Simulation summary

compound, symmetry, method, remark, energy of formation [eV/atom]
cubic VMnFeZn, "F4̄3m, No. 216", PBEsol, doubtful, -0.07
trigonal ordered In₀.₅Ga₀.₅S₀.₅Te₀.₅, "P3m1, No. 156", LDA, doubtful: it includes the strain energy of another functional's geometry, -0.40